With HSE06 hybrid DFT, we obtain for a slab cut parallel to the (0001) plane of Pd3Cu (thickness t ≈ 9 Å) a DOS within ~0.2 eV of EF of 0.623 states/eV per atom. Calculations on Pb4Sn4Se2SbTe5 [R3m] (middle pair) with HSE06 hybrid DFT (remark: doubtful: it includes the strain energy of another functional's geometry) yield a binding energy Eb of the defect pair (negative for attraction) of 0.051 eV. Calculations on a neutral nickel-on-gallium antisite in Zr2PdNiCu2Ga2 [P-4m2] (32-atom host supercell, chemical potentials taken from the elemental phases) with r²SCAN+rVV10 yield a ΔEf of 1.3 eV. With r2SCAN meta-GGA, we obtain for a neutral nitrogen vacancy in La2CoNiN [P4/mmm] (calculated in a cell of 30 atoms) a mean outward relaxation of the nearest neighbours around the defect of -0.164 Å and a greatest distance moved by any host atom of 0.164 Å. With PBE0, we obtain for a neutral S vacancy (next to 5 Ba and 1 Sn) in Ba3SnS4 [Pmm2] (32-atom cell) a theoretical width of the largest electronic gap close to EF of 1.069 eV and a theoretical HOMO-LUMO energy gap ΔEHL of 0.773 eV. Calculations on Cd5ZnS2Se4 [P31m] with Stillinger-Weber (force field) (remark: without LO-TO splitting) yield a highest optical phonon frequency at Γ of 363 cm-1. Calculations on CrCoIr2 [P4/mmm] with r2SCAN meta-GGA (remark: doubtful) yield a crystallographic density Dx of 15.63 g cm⁻³, an average nearest-neighbor distance ⟨dNN⟩ of 2.629 Å, an average bond length from Ir to its 12 closest atoms of 2.651 Å and an average bond length from Co to its 12 closest atoms of 2.651 Å. With HSEsol, we obtain for rhodium substituting for scandium in thortveitite-type scandium pyrogermanate [C2/m] (on 1 of 6 sublattice sites) a theoretical width of the largest electronic gap close to EF of 3.898 eV and a theoretical HOMO-LUMO energy gap ΔEHL of 3.898 eV.